First-principles data

r²SCAN run on ThCu2Sb2 (P-3m1) finished: average volume per atom = 23.6 A^3/atom
r²SCAN run on HgCdSeTe (R3m) finished: average volume per atom = 32.4 A^3/atom
r²SCAN run on ZnIrF6 (R-3) finished: B0 = 39 GPa
r²SCAN run on TiTaGe (P4/nmm), in the HfTaGe lattice finished: near-Fermi-level density of states (DOS, window half-width ≈ 0.2 eV) = 0.549 states/eV per atom
vdW-DF3-opt2 run on Cu2ZrS3 (P21/m) finished: hole conductivity effective mass (directional harmonic mean) = 0.938 m0
BEEF-vdW run on HgZnSe2 (Cm), +0.75% uniaxial strain along [11-20] finished: computed VBM–CBM gap = 0.00 eV
GGA-PBEsol run on Cu6PbWSe8 (F-43m) finished: average volume per atom = 22.4 A^3/atom
DFT-LDA run on MnHg3Se4 (P-43m), +1% biaxial strain in the (111) plane finished: near-Fermi-level density of states (DOS, window half-width ≈ 0.2 eV) = 0.082 states/eV per atom, spin polarisation of the electronic states near the Fermi level = 39.15 %, highest spin moment of any atom = 3.937 μB, magneto-crystalline anisotropy energy per atom (positive values indicate an easy axis) = 0.000 meV per atom, magnetocrystalline anisotropy constant K (K > 0 for an easy axis) = -0.001 MJ/m³, atomic orbital magnetic moment (most magnetic element) = 0.014 μB
MACE-MPA-0 (machine-learned potential) run on Ba2CaNb3O9 (P-3m1) finished: enthalpy of formation = -2.87 eV per atom
vdW-DF3-opt2 run on Cd3Hg2STe4 (R3m) finished: average volume per atom = 33.5 A^3/atom
GGA-PBEsol run on Hf3SnSi (Cmmm) (remark: doubtful) finished: near-Fermi-level density of states (DOS, window half-width ≈ 0.2 eV) = 0.717 states/eV per atom
PET-OMat-S (machine-learned potential) run on FeSbTe (P21/c) finished: average volume per atom = 20.5 A^3/atom